Calculated properties

* NbAlC (P4/nmm): PBEsol min. optical phonon freq. at Γ (imag. as negative) 124.2 cm^-1
* Ta5W (P4/mmm): HISS theoretical electronic band gap 0.00 eV